Simulation summary

Within SCAN, SnGePb3Si3 (Cm, monoclinic) (remark: doubtful: the cell and its end members may not have kept one structure) is found to have a ΔE_mix vs. P-42m SnGeSi6 and P-42m SnGePb6 of 204.9 meV/atom.
SnGePbSi5 (Cm, monoclinic) was studied in r2SCAN meta-GGA (remark: doubtful: the cell and its end members may not have kept one structure), where its ΔE_mix vs. P-42m SnGeSi6 and P-42m SnGePb6 equals 105.4 meV/atom.